added sulfur atom in amorphous Ti37Al27C36, in one cell, at the most stable site, with nearby atoms Al 2.29, Ti 2.32, Ti 2.42, Ti 2.48, Ti 2.52, Ti 2.84 Å away by r²SCAN (remark: a most stable site has a host atom moved to another place, and a lower one may have been missed; a learned potential made the glass) => vibrational frequency of S in the fixed host (lowest of three modes) 223 cm⁻¹, vibrational frequency of S in the fixed host (middle of three modes) 314 cm⁻¹, vibrational frequency of S in the fixed host (highest of three modes) 382 cm⁻¹
the transition state for diffusion of S into the Pd(111) surface, 1.7 S atoms/nm², between its most stable site on the surface and that up to 2.15 Å deep by rev-vdW-DF2 => vibrational frequency of S in the fixed host (lower of two modes across the path) 240 cm⁻¹, vibrational frequency of S in the fixed host (higher of two modes across the path) 427 cm⁻¹
atomic S on the Si-terminated TaSi2(10-12) surface, 1.0 S atoms/nm², most stable site by rev-vdW-DF2 => vibrational frequency of S in the fixed host (lowest of three modes) 209 cm⁻¹, vibrational frequency of S in the fixed host (middle of three modes) 262 cm⁻¹, vibrational frequency of S in the fixed host (highest of three modes) 297 cm⁻¹
added sulfur atom in amorphous Ti35Si22N43, single supercell, lowest-energy position, d(Ti) = 2.43, 2.55, 2.58, 2.61 Å by r²SCAN (remark: a learned potential made the glass) => vibrational frequency of S in the fixed host (lowest of three modes) 206 cm⁻¹, vibrational frequency of S in the fixed host (middle of three modes) 254 cm⁻¹, vibrational frequency of S in the fixed host (highest of three modes) 286 cm⁻¹